DFT results

Compound  Symmetry  System  Functional  Result
Cd6Se5Te  Pm  P substituting for Se (site 3 of 5), 1 in 10  HSE03  calculated occupied-unoccupied gap 0.000 eV
C2N2Nb3Ti  R3m  Se-for-C substitution (next to 3 Nb and 3 Ti), 1 in 8  DFT-r2SCAN  electronic density of states near the Fermi level (within about 0.4 eV) 0.380 states/eV per atom
Mo4Si5Ti2  C2/c  As-for-Si substitution (next to 6 Mo, 3 Si and 1 Ti), 1 in 20  r2SCAN+SOC  electronic density of states near the Fermi level (within about 0.4 eV) 0.593 states/eV per atom
InGa3S4  R3m  Zn substituting for Ga (site 1 of 3), 1 in 12  HSE06+D3(BJ)  calculated largest Eg near the Fermi energy 1.704 eV; calculated occupied-unoccupied gap 0.000 eV